Ba2YBiO6 (space group R-3) | r2SCAN | electronic permittivity by r2SCAN 4.36
magnesium orthovanadate (space group Cmce, No. 64) | r2SCAN | electronic permittivity by r2SCAN 3.56
K2Cu2ThS4 (space group C2/m) | r2SCAN | electronic permittivity by r2SCAN 5.33
aluminium oxyhydroxide (space group Pmn21, No. 31) | r2SCAN | electronic permittivity by r2SCAN 3.01
CuSbS3 (space group R-3) | r2SCAN | electronic permittivity by r2SCAN 11.82
Ag2CdSnSeS3 (space group Cm, No. 8) | r2SCAN | electronic permittivity by r2SCAN 7.41
lithium metagermanate (space group Cmc21, No. 36) | r2SCAN | electronic permittivity by r2SCAN 2.86
Li2PbMgO4 (space group Pmn21, No. 31) | r2SCAN | electronic permittivity by r2SCAN 3.69
Rb2Tl4O7 (space group P-31m, No. 162) | r2SCAN | electronic permittivity by r2SCAN 5.89
Tl3SbS3 (space group R3m, No. 160) | r2SCAN | electronic permittivity by r2SCAN 9.13
chalcopyrite zinc germanium arsenide | r2SCAN | electronic permittivity by r2SCAN 13.30
Hf2TiO6 (space group Pbcn) | r2SCAN | electronic permittivity by r2SCAN 5.03